Calculated properties

clean (110) surface of molybdenum, bis(acetylacetonato)dioxomolybdenum adsorbed on a full inhibitor layer of (dimethylamino)trimethylsilane (bound by SiMe3(NMe2) → SiC5H14N* + ½ H2; 2.0 per nm²), less one molecule per cell,, supercell area of 1.54 nm²; r2SCAN+rVV10; minimum interatomic distance between O of the adsorbed molecule and Mo of the substrate surface 1.88 Å; shortest Mo–Mo distance between the molecule and the surface 2.73 Å; precursor Mo height above the top non-hydrogen atom of the undisturbed layer -2.4 Å; net Bader charge on the adsorbed molecule -2.50 e